Calculated properties

When CdO (Fm-3m) is calculated with PBEsol, the electronic DOS in a window of about ±0.2 eV centered on the Fermi energy is 0.229 states/eV per atom and the ⟨v$_{F}$⟩ is 2.354 10⁵ m/s.